Simulation summary

Calculations on stannite Cu₂HgSiTe₄ (100) [I4̄2m] (6.1 Å thin film) with HSE12 yield an ionization potential of 5.55 eV.